compound  space group  case  functional  remark  substitution energy [eV]
Cu2Ti3O8  No. 12  antimony substitutional on titanium (site 1 of 2), 1/6 substitution  DFT-PBEsol  not the ground state  4.93
3R-AgGaO2  -  titanium substitutional on silver, 1/7 substitution  hybrid DFT (HSE06)  doubtful: it includes the strain energy of another functional's geometry  -1.18